With r²SCAN, we obtain for Ni on Ga's site in zinc-blende GaAs (F-43m) (charge -1, 2 unpaired electrons) an on-site force constant of Ni (softest direction) of 7.5 eV/Å², an on-site force constant of Ni (intermediate direction) of 7.5 eV/Å² and an on-site force constant of Ni (stiffest direction) of 9.9 eV/Å².

With PBEsol, we obtain for interstitial Ni in wurtzite GaN (P63mc) (charge +2, 2 unpaired electrons) an on-site force constant of Ni (softest direction) of 8.3 eV/Å², an on-site force constant of Ni (intermediate direction) of 15.2 eV/Å² and an on-site force constant of Ni (stiffest direction) of 15.2 eV/Å².